## (11-20) AlCoRhRu surface in P3m1, 4.1 Å thick
GGA-PBEsol results
surface energy: 2.6 J/m²

## (100) CuWTi surface in P4/nmm, 4.7 Å thick
r2SCAN+D3(BJ) results
surface energy: 3.4 J/m²

## (10-10) Zn3AuMg4 surface in R-3m, 5.3 Å thick
HSE03 results
remark: doubtful: it includes the strain energy of another functional's geometry
surface energy: 0.7 J/m²

## (11-20) SnInCu surface in R-3m, 6.7 Å thick
HSE06 hybrid DFT results
remark: doubtful: it includes the strain energy of another functional's geometry
surface energy: 0.6 J/m²

## (101) Al5PdCo4 surface in P4/mmm, 11.0 Å thick
BEEF-vdW results
remark: doubtful: it includes the strain energy of another functional's geometry
surface energy: 2.5 J/m²

## BeZn2SeTe2 in P3m1, (11-20) surface, 10.2 Å film
HSE06 hybrid DFT results
surface energy: 0.3 J/m²

## (110) In2NiPd surface in Fm-3m, 6.8 Å thick
GGA-PBEsol results
surface energy: 1.0 J/m²

## (110) ZnScY2 surface in P4mm, 9.7 Å thick
GGA-PBEsol results
surface energy: 1.1 J/m²